Calculated properties

Formula & Space group & Functional & Result \\
\hline
CuPdNi$_{2}$Mn$_{2}$ & I4mm & GGA-PBEsol & E$_{form}$ 0.00 eV/atom \\
HfPdCdAl & F-43m & PBEsol+DMFT & maximum long-time d-shell magnetic moment in the paramagnetic phase 0.000 μB; maximum instantaneous local moment of a d shell 0.758 μB; m*/m$_{band}$ 1.006 \\